First-principles data

r2SCAN predicts that diffusion of the interstitial B along the Σ5 (310)[001] symmetric tilt grain boundary in fluorite CoSi2 (remark: not checked against measurements; the defect's lowest form includes an antisite, and might come apart; some host atoms leave their sites in the lowest form) has a defect formation energy at the boundary minus that of the same defect in bulk CoSi₂ of -1.08 eV.